Computed values

rhombohedral Sr2PtZn [No. 160] / MACE-MPA-0 (machine-learned potential) / modulus of rigidity (Hill average): 10.92 GPa / Young's modulus (Voigt–Reuss–Hill average): 28.30 GPa / elastic constant C11: 54.95 GPa / elastic constant C12: 28.26 GPa / elastic constant C13: 9.28 GPa / elastic constant C33: 26.54 GPa
orthorhombic Ag2HfSe3 [No. 44] / MACE-MPA-0 (machine-learned potential) / modulus of rigidity (Hill average): 8.30 GPa / Young's modulus (Voigt–Reuss–Hill average): 23.17 GPa / isotropic Poisson ratio (VRH): 0.395 / speed of sound (longitudinal, polycrystalline): 2.801 km s⁻¹ / polycrystalline transverse sound velocity: 1.167 km s⁻¹ / θD^el: 128.4 K
tetragonal HfZrPdZn [No. 99] / PET-OMat-S (machine-learned potential) / modulus of rigidity (Hill average): 33.71 GPa / Young's modulus (Voigt–Reuss–Hill average): 92.07 GPa / elastic constant C11: 144.5 GPa / elastic constant C12: 104.2 GPa / elastic constant C13: 100.6 GPa / elastic constant C33: 131.3 GPa
trigonal Cd2Hg2SSe3 [No. 156] / Stillinger-Weber (force field) / modulus of rigidity (Hill average): 26.14 GPa / Young's modulus (Voigt–Reuss–Hill average): 67.69 GPa / elastic constant C11: 91.67 GPa / elastic constant C12: 37.61 GPa / elastic constant C13: 34.72 GPa / elastic constant C33: 96.86 GPa
orthorhombic CsKAgSb [No. 40] / PBEsol / modulus of rigidity (Hill average): 6.45 GPa / Young's modulus (Voigt–Reuss–Hill average): 17.18 GPa / highest Γ-point phonon frequency of the simulation cell: 194.0 cm-1 / E_mix (ref. K2AgSb and Cs2AgSb, both Cmcm): 18.54 meV atom⁻¹ / isotropic Poisson ratio (VRH): 0.332 / speed of sound (longitudinal, polycrystalline): 2.386 km s⁻¹
tetragonal Rb2AgIrCl6 [No. 87] / r²SCAN / modulus of rigidity (Hill average): 8.33 GPa / Young's modulus (Voigt–Reuss–Hill average): 23.15 GPa / elastic constant C11: 49.96 GPa / elastic constant C12: 25.19 GPa / elastic constant C13: 30.77 GPa
tetragonal Ag2CdSiTe4 [No. 121] / PET-OMAD-S (machine-learned potential) / modulus of rigidity (Hill average): 15.20 GPa / Young's modulus (Voigt–Reuss–Hill average): 40.99 GPa / elastic constant C11: 59.10 GPa / elastic constant C12: 40.32 GPa / elastic constant C13: 36.98 GPa / elastic constant C33: 59.31 GPa
tetragonal Ge5C3 [No. 121] / PET-OMat-S+D3(BJ) (machine-learned potential) / modulus of rigidity (Hill average): 103.6 GPa / Young's modulus (Voigt–Reuss–Hill average): 247.9 GPa / elastic constant C11: 240.1 GPa / elastic constant C12: 82.73 GPa / elastic constant C13: 85.86 GPa / elastic constant C33: 235.5 GPa
trigonal Cd6S2SeTe3 [No. 156] / PBEsol / modulus of rigidity (Hill average): 14.43 GPa / Young's modulus (Voigt–Reuss–Hill average): 39.28 GPa / elastic constant C11: 70.00 GPa / elastic constant C12: 37.14 GPa / elastic constant C13: 33.21 GPa / elastic constant C33: 77.43 GPa
tetragonal CsKPdH2 [No. 107] / PET-MAD-S 1.6 (machine-learned potential) / modulus of rigidity (Hill average): 7.32 GPa / Young's modulus (Voigt–Reuss–Hill average): 19.02 GPa / elastic constant C11: 28.08 GPa / elastic constant C12: 11.75 GPa / elastic constant C13: 8.37 GPa / elastic constant C33: 29.12 GPa
Al7As4Sb3 [R3m] / SevenNet-0 (machine-learned potential) / modulus of rigidity (Hill average): 22.27 GPa / Young's modulus (Voigt–Reuss–Hill average): 58.96 GPa / elastic constant C11: 86.99 GPa / elastic constant C12: 39.82 GPa / elastic constant C13: 37.19 GPa / elastic constant C33: 99.89 GPa
trigonal HfTi2GeC4 [No. 156] / PBEsol / modulus of rigidity (Hill average): 55.14 GPa / Young's modulus (Voigt–Reuss–Hill average): 148.7 GPa / elastic constant C11: 263.6 GPa / elastic constant C12: 132.2 GPa / elastic constant C13: 127.2 GPa
orthorhombic Zr2NbSb [No. 40] / SevenNet-0 (machine-learned potential) / modulus of rigidity (Hill average): 40.81 GPa / Young's modulus (Voigt–Reuss–Hill average): 110.2 GPa / isotropic Poisson ratio (VRH): 0.351 / speed of sound (longitudinal, polycrystalline): 4.769 km s⁻¹ / polycrystalline transverse sound velocity: 2.287 km s⁻¹ / θD^el: 276.9 K
monoclinic CaHOAt [No. 12] / PET-MAD-S 1.6 (machine-learned potential) / modulus of rigidity (Hill average): 10.37 GPa / Young's modulus (Voigt–Reuss–Hill average): 27.13 GPa / isotropic Poisson ratio (VRH): 0.308 / speed of sound (longitudinal, polycrystalline): 2.771 km s⁻¹ / polycrystalline transverse sound velocity: 1.459 km s⁻¹ / θD^el: 171.4 K
tetragonal SrRhGa3 [No. 107] / SevenNet-l3i5 (machine-learned potential) / modulus of rigidity (Hill average): 14.41 GPa / Young's modulus (Voigt–Reuss–Hill average): 40.16 GPa / elastic constant C11: 80.82 GPa / elastic constant C12: 39.59 GPa / elastic constant C13: 64.61 GPa / elastic constant C33: 99.97 GPa
tetragonal Ga4SnBi2Se [No. 121] / PBEsol / modulus of rigidity (Hill average): 21.88 GPa / Young's modulus (Voigt–Reuss–Hill average): 56.32 GPa / elastic constant C11: 63.88 GPa / elastic constant C12: 34.60 GPa / elastic constant C13: 33.81 GPa / elastic constant C33: 64.09 GPa